First-principles data

AM05 gives tetragonal In3Al2N5 (#119) an effective mass of electrons of 0.09 m₀.